Calculated properties

Within r²SCAN, a Ga atom (bonded to 4 O at 1.82 to 1.87 Å) (the lower in coupling of 2 such) in amorphous InGaZnO₄ with a low mass density of 5.24 g cm⁻³ (quenched structure 6, no defects) (remark: such values missed their lab check; a learned potential made the glass) is found to have a C_Q(⁷¹Ga) of 12.6 MHz and a quadrupole asymmetry parameter η of 0.35.

Within r2SCAN with semicore states, a Ga atom (bonded to 4 O at 1.80 to 1.93 Å) in amorphous Ga2O3 (defect-free, quenched sample 2) (remark: such values missed their lab check; a learned potential made the glass) is found to have a C_Q(⁷¹Ga) of 21.3 MHz.

A Ga atom (bonded to 4 O; to 5 O without the defect; 2.25 Å from the defect) at an O vacancy (charge 0; the missing O was bonded to 1 In and 3 Ga; nearest metals In at 1.8 Å, Ga at 2.0 Å, Ga at 2.3 Å, Ga at 2.3 Å and Zn at 3.5 Å) in amorphous In-Ga-Zn oxide (In:Ga:Zn = 2:3:1) was studied in HSE06 on r2SCAN geometries (remark: such values missed their lab check; a learned potential made the glass), where its C_Q(⁷¹Ga) equals -14.8 MHz.

Within r²SCAN, a Ga atom (bonded to 4 O at 1.84 to 1.90 Å) in amorphous indium gallium oxide with an atomic In:Ga ratio of 1:5 (quenched structure 1, no defects) (remark: such values missed their lab check; a learned potential made the glass) is found to have a C_Q(⁷¹Ga) of 20.5 MHz and a quadrupole asymmetry parameter η of 0.15.

Within LAK on r2SCAN geometries, a Ga atom (bonded to 4 O; to 5 O without the defect; 2.50 Å from the defect) at an O vacancy (charge +2; the missing O was bonded to 2 In and 2 Ga; nearest metals In at 2.2 Å, In at 2.5 Å, Ga at 2.5 Å, Ga at 2.6 Å and In at 3.0 Å) in In-Ga-Zn oxide (amorphous, 2:1:1 metal atomic ratio) (remark: such values missed their lab check; a learned potential made the glass; includes a lasting rearrangement of the glass; the sign means little, as η is near 1) is found to have a C_Q(⁷¹Ga) of -17.6 MHz.